Calculated properties

1. InGaZnO4 (R3m), -1% biaxial strain in the (0001) plane: PBEsol electron band mass 0.19 mₑ [measured: unstrained InGaZnO4 (amorphous): electron mass 0.34 m_e]